[DFT (PBEsol)] strontium niobium oxide SrNbO3 (C2/m, #12), O-site P (P_O) (4-fold site), 1 in 18: density of states within about 0.4 eV of the Fermi level = 0.235 states/eV per atom
[DFT (PBE)] HfSnSi2O8 (I-4m2, #119), neutral Si-site vacancy (V_Si) (site 2 of 2), 36-atom cell: net spin moment of the cell = 4 μB, largest spin moment on one atom = 0.661 μB
[DFT (PBE)] bcc indium, (110) surface plane, 7.9 Å film: work function = 3.94 eV [experiment: In (I4/mmm): work function 4 eV]
[DFT (PBE)] Zr3Ge3N8 (C2), neutral Cu interstitial, 28-atom cell: largest shift of a host atom = 0.256 Å
[DFT (PBE)] scandium aluminate (ScAlO3) (R3c, #161): static permittivity = 16.2
[r2SCAN meta-GGA] In2Ga4AsP5 (Cm, #8): mean distance from P to its 4 nearest neighbours = 2.430 Å, mean distance from As to its 4 nearest neighbours = 2.507 Å
[DFT-LDA] δ-gallium selenide, 2D form, 1 layer: ionization potential = 6.08 eV [experiment: GaSe (phase not stated): ionisation energy 5.4 eV]
[DFT (PBE)] TiNbO4 (I-4m2): largest spin moment on one atom = 0.472 μB
[mBJ] indium aluminum antimonide InAlSb2 (R3m, #160), neutral antisite Sb on the Al sublattice (Sb_Al), 28-atom cell: theoretical widest gap near the Fermi level = 0.394 eV, theoretical gap between filled and empty levels = 0.394 eV
[r2SCAN meta-GGA] titanium vanadium germanide TiVGe4 (F222, #22), (110) surface plane, 8.5 Å film: density of states within about 0.2 eV of the Fermi level = 0.431 states/eV per atom, spin polarisation near the Fermi level = 10.05 %, largest spin moment on one atom = 1.783 μB
[vdW-DF] TiSn2S4Se2 (Cm) (remark: doubtful: it includes the strain energy of another functional's geometry): energy of formation = -0.64 eV per atom
[PBE+D3(BJ)] 1T-HfS2 (P-3m1), sheet, 2 layers: hole mass (harmonic mean over directions) = 0.260 m_e